Computed values

HSE06 on r²SCAN geometries predicts that an In atom (bonded to 5 O; to 4 O without the defect; 3.72 Å from the defect) at an O vacancy (charge +2; the missing O was bonded to 2 In and 1 Ga; nearest metals In at 2.0 Å, Ga at 2.1 Å, In at 2.7 Å, Zn at 3.1 Å and Ga at 3.1 Å) in amorphous multicomponent oxide with In, Ga and Zn cations in a mole ratio of 4:1:1 (remark: such values missed their lab check, which had only other elements; a learned potential made the glass) has a ¹¹⁵In NMR quadrupolar coupling parameter C_Q of -253 MHz.